DFT results

## c-Si, substitutional Se impurity complexed with a substitutional Pt impurity, charge +1, spin 1/2, about C1 symmetry, nucleus: Si with 3 Si at 2.33 to 2.37 Å and 1 Pt at 2.34 Å, 2.34 Å from the atom with the most spin
r2SCAN on HSE06 geometries results
remark: sensitive to the k-mesh; rough, as it's sensitive to the k-mesh; the isotropic part lacks core polarization
²⁹Si Fermi contact term: -94.5 MHz
b(²⁹Si) (A∥ = a + 2b): -20.7 MHz

## 4H-SiC (space group P63mc, no. 186), vanadium substitutional on Si complexed with a Si antisite on the C site, 4H polytype, charge 0, spin 1/2, on the quasi-cubic site of C and the quasi-cubic site of Si, about C1 symmetry, nucleus: Si with 3 Si at 2.18 to 2.19 Å and 1 V at 2.28 Å, part of the defect, 2.28 Å from the atom with the most spin
r2SCAN on HSE06 geometries results
remark: the isotropic part lacks core polarization
²⁹Si Fermi contact term: 39.7 MHz
b(²⁹Si) (A∥ = a + 2b): 0.40 MHz